First-principles data

Task: estimate the r2SCAN-D4//ωB97X-D3(BJ) result for the gas-phase dissociative ionization e⁻ + MoMe(CO)3 → MoMe(CO)2 + CO⁺ + 2 e⁻ (remark: not checked against measurements).
Answer: thermodynamic threshold energy at 0 K 15.80 eV

Q: What does r2SCAN-D4//ωB97X-D3(BJ) give for the gas-phase dissociative electron attachment e⁻ + NbO(OMe) → NbO + OCH3⁻ (remark: not checked against measurements)?
A: The thermodynamic threshold energy at 0 K is 2.69 eV.

Q: What does ωB97M-V//ωB97X-D3(BJ) give for the gas-phase dissociative ionization e⁻ + GaCl2(SMe) → GaCl(SMe) + Cl⁺ + 2 e⁻ (remark: not checked against measurements)?
A: The thermodynamic threshold energy at 0 K is 17.21 eV.

Task: estimate the B2GP-PLYP-D3(BJ)//ωB97X-D3(BJ) result for the gas-phase dissociative ionization e⁻ + IrCp(CO)(PMe3) → IrCp(CO)⁺ + PMe3 + 2 e⁻ (remark: not checked against measurements).
Answer: thermodynamic threshold energy at 0 K 10.42 eV

Q: What does ωB97M-V//ωB97X-D3(BJ) give for the gas-phase dissociative electron attachment e⁻ + InMe(SiMe3) → In(SiMe3) + CH3⁻ (remark: not checked against measurements)?
A: The thermodynamic threshold energy at 0 K is 1.42 eV.

Task: estimate the r2SCAN-D4//ωB97X-D3(BJ) result for the gas-phase dissociative electron attachment e⁻ + ScCl2(NHMe) → ScCl(NHMe) + Cl⁻ (remark: not checked against measurements).
Answer: thermodynamic threshold energy at 0 K 1.88 eV

Q: What does B2GP-PLYP-D3(BJ)//ωB97X-D3(BJ) give for the gas-phase dissociative electron attachment e⁻ + MoCl(NMe2) → Mo(NMe2) + Cl⁻ (remark: not checked against measurements)?
A: The thermodynamic threshold energy at 0 K is 1.15 eV.

Q: What does B2GP-PLYP-D3(BJ)//ωB97X-D3(BJ) give for the CHF₂CFCF₃⁺ + F + 2e⁻ channel in electron ionization of gaseous CF₃CF₂CHF₂ (parent molecule: 1,1,1,2,2,3,3-heptafluoropropane) (remark: this method's mean absolute error is over its lab check's limit)?
A: The thermodynamic threshold energy at 0 K is 14.64 eV.

Q: What does PBE0-D3(BJ)//ωB97X-D3(BJ) give for the electron-induced cleavage of a free Si(NH₂)₄ molecule into neutral Si(NH₂)₃, the NH₂⁺ fragment ion and 2 outgoing electrons (remark: not checked against measurements)?
A: The thermodynamic threshold energy at 0 K is 15.74 eV.

Task: estimate the PBE0-D3(BJ)//ωB97X-D3(BJ) result for the gas-phase dissociative electron attachment e⁻ + SnCl3(OMe) → SnCl2(OMe)⁻ + Cl (remark: not checked against measurements).
Answer: thermodynamic threshold energy at 0 K -0.19 eV

Task: estimate the B2GP-PLYP-D3(BJ)//ωB97X-D3(BJ) result for the gas-phase dissociative electron attachment e⁻ + ClNO → NO⁻ + Cl (remark: not checked against measurements).
Answer: thermodynamic threshold energy at 0 K 1.41 eV

Q: What does PBE0-D3(BJ)//ωB97X-D3(BJ) give for the dipolar dissociation (DD) channel e + SbOCl₃ → Cl⁻ + [SbOCl₂]⁺ + e (gas phase, rearranged cation) (remark: not checked against measurements)?
A: The thermodynamic threshold energy at 0 K is 8.39 eV.

Q: What does ωB97M-V//ωB97X-D3(BJ) give for the gas-phase dissociative ionization e⁻ + SeMe(SiH3) → Se(SiH3)⁺ + CH3 + 2 e⁻ (remark: not checked against measurements)?
A: The thermodynamic threshold energy at 0 K is 11.70 eV.

Q: What does B2GP-PLYP-D3(BJ)//ωB97X-D3(BJ) give for gas-phase negative ion formation via e⁻ + WHCl₅ → WCl₅ + H⁻ (remark: not checked against measurements)?
A: The thermodynamic threshold energy at 0 K is 0.82 eV.

Task: estimate the B2GP-PLYP-D3(BJ)//ωB97X-D3(BJ) result for the gas-phase ion-pair formation e⁻ + SnH2Et → SnH2⁻ + C2H5⁺ + e⁻ (remark: not checked against measurements).
Answer: thermodynamic threshold energy at 0 K 8.50 eV

Q: What does ωB97M-V//ωB97X-D3(BJ) give for the gas-phase dissociative ionization e⁻ + AcOtBu → CH3C(O)OC(CH3)2 + CH3⁺ + 2 e⁻ (parent molecule: tert-butyl acetate)?
A: The thermodynamic threshold energy at 0 K is 13.48 eV.

Q: What does B2GP-PLYP-D3(BJ)//ωB97X-D3(BJ) give for dissociative ionization of gaseous CHClBrI into CHBrI + Cl⁺ + 2 e⁻ by electron impact (remark: this method's mean absolute error is over its lab check's limit)?
A: The thermodynamic threshold energy at 0 K is 15.98 eV.

Task: estimate the r2SCAN-D4//ωB97X-D3(BJ) result for the gas-phase dissociative electron attachment e⁻ + Ge(dmamp) → Ge⁻ + dmamp (dmamp: 1-dimethylamino-2-methyl-2-propoxo) (remark: not checked against measurements).
Answer: thermodynamic threshold energy at 0 K 2.64 eV

Q: What does PBE0-D3(BJ)//ωB97X-D3(BJ) give for the gas-phase dissociative electron attachment e⁻ + Ir(cod) → Ir⁻ + cod (cod: 1,5-cyclooctadiene) (remark: not checked against measurements)?
A: The thermodynamic threshold energy at 0 K is 1.89 eV.

Q: What does B2GP-PLYP-D3(BJ)//ωB97X-D3(BJ) give for the gas-phase dissociative ionization e⁻ + Zn(Me-amd)2 → Zn(Me-amd) + Me-amd⁺ (rearranged) + 2 e⁻ (Me-amd: N,N'-dimethylacetamidinato) (remark: not checked against measurements)?
A: The thermodynamic threshold energy at 0 K is 11.91 eV.

Q: What does ωB97M-V//ωB97X-D3(BJ) give for the gas-phase dissociative ionization e⁻ + CoCp(PH3) → Co(PH3) + Cp⁺ + 2 e⁻ (remark: not checked against measurements; a ground state's spin is unsure)?
A: The thermodynamic threshold energy at 0 K is 12.27 eV.

Task: estimate the PBE0-D3(BJ)//ωB97X-D3(BJ) result for the gas-phase dissociative electron attachment e⁻ + WO2(OMe)2 → WO2(OMe)⁻ + OCH3 (remark: not checked against measurements).
Answer: thermodynamic threshold energy at 0 K 2.56 eV

Task: estimate the r2SCAN-D4//ωB97X-D3(BJ) result for the gas-phase dissociative ionization e⁻ + GaMe(OMe)2 → GaMe(OMe)⁺ + OCH3 + 2 e⁻ (remark: not checked against measurements).
Answer: thermodynamic threshold energy at 0 K 10.29 eV

Q: What does CCSD(T)//ωB97X-D3(BJ) give for the gas-phase dissociative electron attachment e⁻ + ZnMe(OiPr) → ZnMe + OiPr⁻ (remark: not checked against measurements)?
A: The thermodynamic threshold energy at 0 K is 2.23 eV.

Task: estimate the r2SCAN-D4//ωB97X-D3(BJ) result for the gas-phase dissociative ionization e⁻ + Zr(SiMe3)Cl3 → ZrCl3⁺ + SiMe3 + 2 e⁻ (remark: not checked against measurements).
Answer: thermodynamic threshold energy at 0 K 10.03 eV

Q: What does r2SCAN-D4//ωB97X-D3(BJ) give for the gas-phase ion-pair dissociation e⁻ + AsO₂I → AsO₂⁻ + I⁺ + e⁻ (remark: not checked against measurements)?
A: The thermodynamic threshold energy at 0 K is 8.64 eV.

Q: What does B2GP-PLYP-D3(BJ)//ωB97X-D3(BJ) give for the gas-phase dissociative ionization e⁻ + triaz → CH3CHNNNCH(CH3)2⁺ + CH3 + 2 e⁻ (parent molecule: the neutral radical of the 1,3-diisopropyltriazenido ligand) (remark: not checked against measurements)?
A: The thermodynamic threshold energy at 0 K is 8.94 eV.

Task: estimate the B2GP-PLYP-D3(BJ)//ωB97X-D3(BJ) result for the gas-phase dipolar dissociation e⁻ + Rh(CO)₂(NO) → Rh(CO)(NO)⁻ + CO⁺ + e⁻ (remark: not checked against measurements).
Answer: thermodynamic threshold energy at 0 K 14.64 eV

Task: estimate the CCSD(T)//ωB97X-D3(BJ) result for the gas-phase dissociative electron attachment e⁻ + HfCpCl2 → HfCpCl⁻ + Cl (remark: not checked against measurements).
Answer: thermodynamic threshold energy at 0 K 4.42 eV

Q: What does ωB97M-V//ωB97X-D3(BJ) give for H⁻ formation from gaseous SiH₃(NC₄H₈) by electron-induced ion-pair dissociation, leaving SiH₂(NC₄H₈)⁺ (ligand: pyrrolidino) (remark: not checked against measurements)?
A: The thermodynamic threshold energy at 0 K is 9.09 eV.

Task: estimate the PBE0-D3(BJ)//ωB97X-D3(BJ) result for the gas-phase dissociative ionization e⁻ + Re(O)Me → ReO + CH3⁺ + 2 e⁻ (remark: not checked against measurements; a ground state's spin is unsure; lacks the spin-orbit correction).
Answer: thermodynamic threshold energy at 0 K 13.22 eV

Q: What does PBE0-D3(BJ)//ωB97X-D3(BJ) give for the gas-phase ion-pair formation e⁻ + ZnHEt → ZnEt⁺ + H⁻ + e⁻ (remark: not checked against measurements)?
A: The thermodynamic threshold energy at 0 K is 9.55 eV.